Crystal; Space group; Case; Theory; Remark; Result
silicon dioxide (SiO2); P3121; alpha-quartz form, [2-1-13] tensile test, cell otherwise relaxed; r²SCAN; the indices depend on the axes' setting, which may be turned 180° about c from the usual one; smallest Christoffel matrix eigenvalue ρv² over all directions at 30% tensile strain 25.9 GPa
rutile TiO2; -; (101) film strained 25% of the way to the lattice of IrO2, space group P21/c, the ideal rutile cell's axes, single domain at 0 K and fixed strain; DFT-LDA; "the same calculation in r2SCAN+rVV10 missed its lab check; functionals disagree over twofold along one direction; undoped rutile TiO2 comes out much too soft"; "orientationally averaged static dielectric constant 229; zero-frequency dielectric constant for E ⊥ film plane 286; total (electronic + ionic) dielectric constant along a 198; static relative permittivity along the b axis 177; static relative permittivity along the c axis 313"
unsupported 6-cation-layer (001) slab cleaved from ferroelectric o-HfO2 (Pca21); -; bulk polarization along c, both surfaces with 1 NH3 adsorbed apiece per 26 Å² cell, surface polarity assigned as cleaved; PBEsol on r²SCAN+rVV10 geometries; "not checked against measurements; the film left that phase as it relaxed, and what it became depends on the search; rough, as the bare film leaves this phase"; reaction energy per NH3 taken up by the bare film (negative if exothermic) -1.107 eV
Ru(acac)3 adsorbed on Ru(0001) precovered with 13.2 Al per nm²; -; 1.59 nm² cell, acac: acetylacetonate; RPBE//rev-vdW-DF2; "the same calculation in rev-vdW-DF2 missed its lab check on clean surfaces; the search may have missed a lower arrangement of the layer"; adsorption energy ΔE_ads (exothermic negative) 0.32 eV